{"formula": "clean GaAs(110) under +3.0% biaxial strain", "case": "neutral Al atom on Ga's site, cell cross-section 1.44 nm² parallel to the surface", "xc": "rev-vdW-DF2//r²SCAN+rVV10", "remark": "r2SCAN+rVV10 missed its lab check", "segregation energy from the 6th layer to the outermost layer, negative when segregation is favoured [eV]": 0.23, "segregation energy from the 6th to the 2nd atomic layer, negative if favorable [eV]": -0.01, "segregation energy from the sixth atomic layer to the third atomic layer, negative if favourable [eV]": 0.01, "energy change on moving the atom from the sixth to the fourth layer [eV]": 0.00}
{"formula": "clean GaSb (110) facet", "case": "neutral Al atom on Ga's site, cell cross-section 1.58 nm² parallel to the surface", "xc": "HSE06-D3(BJ)//r²SCAN+rVV10", "remark": "r2SCAN+rVV10 missed its lab check", "segregation energy from the 6th layer to the outermost layer, negative when segregation is favoured [eV]": 0.17, "segregation energy from the 6th to the 2nd atomic layer, negative if favorable [eV]": -0.04, "segregation energy from the sixth atomic layer to the third atomic layer, negative if favourable [eV]": 0.00, "energy change on moving the atom from the sixth to the fourth layer [eV]": 0.00}
{"formula": "clean GaAs(110) under −3.0% biaxial strain", "case": "neutral Si atom on Ga's site, cell cross-section 1.27 nm² parallel to the surface", "xc": "rev-vdW-DF2//r²SCAN+rVV10", "remark": "r2SCAN+rVV10 missed its lab check", "segregation energy from the 6th layer to the outermost layer, negative when segregation is favoured [eV]": -0.36, "segregation energy from the 6th to the 2nd atomic layer, negative if favorable [eV]": -0.14, "segregation energy from the sixth atomic layer to the third atomic layer, negative if favourable [eV]": -0.17, "energy change on moving the atom from the sixth to the fourth layer [eV]": 0.05}
{"formula": "clean InP (110) facet", "case": "neutral Ga atom on In's site, cell cross-section 1.47 nm² parallel to the surface", "xc": "r²SCAN+rVV10", "remark": "this method missed its lab check", "segregation energy from the 6th layer to the outermost layer, negative when segregation is favoured [eV]": 0.03, "segregation energy from the 6th to the 2nd atomic layer, negative if favorable [eV]": -0.02, "segregation energy from the sixth atomic layer to the third atomic layer, negative if favourable [eV]": -0.01, "energy change on moving the atom from the sixth to the fourth layer [eV]": -0.01}
{"formula": "hydrogen-covered germanium (110) surface", "case": "neutral S atom on Ge's site, cell cross-section 1.36 nm² parallel to the surface", "xc": "r²SCAN+rVV10", "remark": "this method missed its lab check; includes a rearrangement of the surface", "segregation energy from the 6th layer to the outermost layer, negative when segregation is favoured [eV]": -0.94, "segregation energy from the 6th to the 2nd atomic layer, negative if favorable [eV]": -0.45, "segregation energy from the sixth atomic layer to the third atomic layer, negative if favourable [eV]": -0.08}